According to r²SCAN+U, triclinic Zn3Cr4P6O24 (No. 2) has a m_e* along a of 2.0 mₑ and an electron mass 13° off the [111] direction of 17 mₑ.

According to DFT (r2SCAN), ameghinite (NaB3O7H4) has a compression modulus of 36 GPa.

At the DFT (r2SCAN) level, stillwellite-type BaBAsO5 shows a ΔE(VB1–VB2) of 0.52 eV.

At the r²SCAN+U level, orthorhombic CrRbCs2OF5 (No. 42) shows a calculated minimum direct band gap of 0.89 eV.